First-principles data

- gas-phase oxidative addition Ru(cymene) + HBr → RuH(cymene)Br, cymene: p-cymene: ωB97X-D3(BJ) (ωB97X-V for some structures) (remark: spin-contaminated) singlet TS entropy relative to isolated reactants (T = 298 K, p = 1 bar) -135.5 J/(mol K), ZPE contribution to ΔH‡ relative to the separated reactants on the singlet surface 2.1 kJ/mol
- TiN(111), with a full layer of NH in the places of the next N, reaction N-H* + Ta(NMe2)5 → N-Ta(NMe2)4* + HNMe2 (first ligand exchange), 0.93 nm² cell: r2SCAN+rVV10 zero-point energy correction to the adsorption energy before reaction 0.00 eV, ZPE(separated products) − ZPE(separated reactants) 0.04 eV
- β-Si3N4 (space group P63/m), Cd on Si's site, charge -2, no free-carrier scattering, 1e20 defects/cm³: r2SCAN + T-matrix and Boltzmann transport (remark: this method missed its lab check on dopants that give free carriers; the defect's scattering is probably a little low; this method makes the pure crystal's conductivity far too high) average inverse phonon lifetime due to defects at 2 THz 18 ns⁻¹, average inverse phonon lifetime due to defects at 3 THz 320 ns⁻¹, average inverse phonon lifetime due to defects at 4 THz 280 ns⁻¹, average inverse phonon lifetime due to defects at 6 THz 220 ns⁻¹, average inverse phonon lifetime due to defects at 8 THz 190 ns⁻¹, average inverse phonon lifetime due to defects at 12 THz 160 ns⁻¹
- bulk Al2O3 (space group R-3c), etch reaction 1/2 Al2O3(s) + 3 HCl(g) + en(g) → AlCl3(en)(g) + 1.5 H2O(g) (en = ethylenediamine): HSE06-D3(BJ)//r2SCAN+rVV10 (remark: only r2SCAN+rVV10 has a lab check's verdict) overall reaction energy per atom removed -0.49 eV
- solid Y(C12H19N2)3 (C12H19N2 has SMILES CC(C)N=C(C#CC1CC1)[N-]C(C)C), ordered P-1 representation of a disordered molecular crystal, 2-formula-unit primitive cell, hypothetically packed as in the analogous Ho compound: rev-vdW-DF2 (remark: this method missed its lab check on differences between like compounds; this functional's sublimation energies depend on the pseudopotentials) static sublimation energy without vibrational contributions 204.2 kJ/mol, sublimation enthalpy at 298 K from the static energy with a −2RT correction 199.2 kJ/mol, cohesive energy of the crystal relative to unrelaxed molecules 223.0 kJ/mol, negative of the monomer deformation energy in the crystal (−E_def) -18.8 kJ/mol
- α-cristobalite SiO2(101) surface with 4.9 single silanol groups per nm², surface O atom (bonded to Si, and to Ta of the adsorbate; 0.3 Å below the adsorbate-free surface's top heavy atom) beside the adsorbed product of the step O-TaCl4* + NH3 → O-TaCl3(NH2)* + HCl (earlier: TaCl5 binds at O-H and loses Cl as HCl), surface concentration Γ = 0.61 nm⁻²: PBEsol ΔSCF on r2SCAN+rVV10 geometries (remark: its lab check passed, but had no case like this; the product may have lower forms) O 1s binding energy (referenced to the vacuum level of the adsorbate-free surface, calibrated to one measured line) 537.50 eV, O 1s CLS relative to the substrate component -0.44 eV
- amorphous Ga-Zn oxide (Ga:Zn = 1:2), Zn atom (bonded to 4 O; 2.99 Å from the defect) at an O vacancy holding two H (charge 0; as two H on metals; the missing O was bonded to 1 Ga and 3 Zn; nearest metals Ga at 1.8 Å, Zn at 2.1 Å, Zn at 2.2 Å, Zn at 3.1 Å and Zn at 3.2 Å): HSE06 on r2SCAN geometries (remark: such values missed their lab check; a learned potential made the glass; includes a lasting rearrangement of the glass) ⁶⁷Zn quadrupolar coupling constant C_Q 28.4 MHz
- CuAl2 (space group I4/mcm), free-standing 0.99 nm thick (110) film, 9 atomic layers, both faces Al-terminated and cut 1.35 Å above the next Al layer, with 4.9 Cl atoms/nm² adsorbed in an ordered layer on the top face: r2SCAN geometry-optimised interlayer separation (layers 1 and 2 from the top) 1.380 angstrom, geometry-optimised interlayer separation (layers 2 and 3 from the top) 0.666 angstrom, geometry-optimised interlayer separation (layers 3 and 4 from the top) 0.875 angstrom
- the gas-phase protolysis MoO2Cl2 + CH3C(O)OH → MoO2(CH3C(O)O)Cl + HCl: transition-state theory with Eckart tunneling on PW6B95-D3(BJ)//ωB97X-D3(BJ) (remark: the same calculation in ωB97M-V missed its lab check on rates) log₁₀ of the second-order rate constant (cm³ molecule⁻¹ s⁻¹) in the infinite-pressure limit at 100 °C -18.4, log₁₀ of the second-order rate constant (cm³ molecule⁻¹ s⁻¹) in the infinite-pressure limit at 200 °C -17.7, log₁₀ of the second-order rate constant (cm³ molecule⁻¹ s⁻¹) in the infinite-pressure limit at 300 °C -17.2, log₁₀ of the second-order rate constant (cm³ molecule⁻¹ s⁻¹) in the infinite-pressure limit at 400 °C -16.8
- hydroxyl-covered wurtzite-type ZnO(0001) bearing 5.6 bridge-bonded OH groups per square nanometer, surface Zn atom (bonded to 3 O, and to O of the adsorbate; 1.4 Å below the adsorbate-free surface's top heavy atom) beside the adsorbed product of the step OH* + EtOH → OEt* + H2O, surface concentration Γ = 0.92 nm⁻²: PBEsol ΔSCF on r2SCAN+rVV10 geometries (remark: the slab has an unscreened polarization field; the slab's own field lowers the top's lines by roughly 0.2 eV against the substrate's; the product may have lower forms) Zn 2p3/2 CLS relative to the substrate component 0.22 eV
- reaction IrCp(CO)2* → Ir(CO)2* + (Cp)* on Ir(111) precovered with 3.7 NH per nm², periodic surface cell of 1.61 square nanometres: r2SCAN+rVV10//rev-vdW-DF2 (remark: the same calculation in rev-vdW-DF2 missed its lab check on clean surfaces' barriers; an adsorbate's ring lies on the surface, and has nearly left its metal; the layer has a lower arrangement that the search missed; the search may have missed a lower arrangement of the layer) forward activation barrier from the adsorbed reactant 0.49 eV
- Nb(CH3)3Cl2* → Nb(CH2)(CH3)2Cl2* + H* on the Si-terminated NbSi2(10-12) surface with 6.5 CH3/nm² preadsorbed, periodic surface cell of 1.53 square nanometres: harmonic transition-state theory on RPBE//rev-vdW-DF2 (remark: the surface itself rearranges; the barrier may be far too high, as the path may not begin at the reactant's lowest pose; the saddle has no imaginary mode on a rigid slab; the layer rearranges into a higher form than its reference, and a lower one may exist; may include a further rebuilding of the surface; may be too fast, as any rise to the separated fragments isn't counted; the reactant is unbound in this method, so this means little) log10 of the rate constant of the forward reaction in s⁻¹ at 200 °C -25.9, log10 of the rate constant of the forward reaction in s⁻¹ at 300 °C -20.1, log10 of the rate constant of the forward reaction in s⁻¹ at 400 °C -16.0
- yttrium oxide (space group Ia-3, no. 206), C-type structure, uniaxial tensile stress along [100]: RPBE (remark: not checked against measurements; in r2SCAN an instability sets in before the peak; the crystal gives way abruptly) nominal tensile strain at the stress maximum 21.2 %
- tetragonal strontium titanate (space group I4/mcm, no. 140), Ir replacing Ti (Ir(Ti)), spin state with total moment 3 μB for defect charge +2 and 2 μB for defect charge +1: HSE06 + one-dimensional multiphonon theory (remark: the carrier changes its orbital on the way; depends on the cell's size; may include a distortion of the host itself; from an extrapolated curve; other routes probably dominate; such values missed their lab check badly, and real capture can be far faster) direct multiphonon-emission cross section for conduction-band electron capture at 300 K, q = +2 8.6e-19 cm², direct multiphonon-emission cross section for conduction-band electron capture at 150 K, q = +2 5e-19 cm², direct multiphonon-emission cross section for conduction-band electron capture at 450 K, q = +2 2.1e-18 cm², direct multiphonon rate coefficient for electron capture at T = 300 K into the defect with initial charge q = +2 9.8e-12 cm³/s, local Arrhenius activation energy of the electron-capture cross-section σn at about 300 K, trap charge +2 before capture 0.04 eV
- HCO adsorbed on Rh(211) precovered with hexafluoroacetylacetonate at 1.7 per nm², 1.78 nm² cell, hfac: hexafluoroacetylacetonate: rev-vdW-DF2 (remark: this method missed its lab check on clean surfaces; the layer has a lower arrangement that the search missed; the search may have missed a lower arrangement of the layer; the clean surface's cell may differ in width) coverage-induced change in adsorption energy from the clean surface (positive if weaker) -0.05 eV
- HCOOH* → HCOO* + H* on Ru(0001) at a p-cymene precoverage of 0.6 nm⁻², 1.59 nm² cell, cymene: p-cymene: harmonic transition-state theory on optB88-vdW//rev-vdW-DF2 (remark: the same calculation in rev-vdW-DF2 missed its lab check on clean surfaces' barriers) log10 of the rate constant of the forward reaction in s⁻¹ at 200 °C 12.2, log10 of the rate constant of the forward reaction in s⁻¹ at 300 °C 12.4, log10 of the rate constant of the forward reaction in s⁻¹ at 400 °C 12.5, log10 of the site-normalized backward rate constant in s⁻¹ at unit coverages, 300 °C 2.5